Computed values

Compound  Symmetry  Theory  Remark  Volume per atom [Å³/atom]
GaPdMg3  Pmmn  BEEF-vdW  doubtful: it relaxed to a cell whose proportions differ from the given one's by over 8%  19.5